With r2SCAN+rVV10, we obtain for C9H9Cl2N3O3S [P-1, #2] an effective mass of electrons of 8.10 m_0. With DFT (r2SCAN), we obtain for Ag8SiS6 [Pmn2_1, #31] an effective mass of electrons of 0.19 m_0.